Computed values

compound	system	method	remark	pristine-wall migration barrier for the same area of wall [eV]
tetragonal PbTiO₃ with Mg replacing Ti at the 180° domain wall on (100)	with a and b clamped to SrTiO3, charge -2, defect at (0.5, 0.5, 0.5) of the non-polar parent's cell, one defect per 65 Å² of wall, wall moving held flat	r²SCAN on r²SCAN+rVV10 geometries	not checked against measurements	0.331
180° domain wall on (213̄0) in wurtzite-type ZnO containing an O vacancy	an IDB* with a kink every 2½ cells, whose step moves those kinks, charge +2, one defect per 89 Å² of wall	HSE06 on r²SCAN+rVV10 geometries	not checked against measurements	0.486